DFT results

| crystal | symmetry | case | method | result |
|---|---|---|---|---|
| orthorhombic RuFeN₄ | P2₁2₁2 | superlattice period 2 + 2 | DFT (r2SCAN) | volume 8.3 Å³/atom |
| CaMgZn2O2S2 | P3m1 | 1 + 1 superlattice | DFT (r2SCAN) | calculated band gap 2.68 eV |